| crystal | space group | theory | L* (CIELAB colour) | a* value | CIE b* | CIE 1976 a,b chroma |
|---|---|---|---|---|---|---|
| Y2Rh2Al | Immm | r2SCAN | 74 | 6 | 1 | 6 |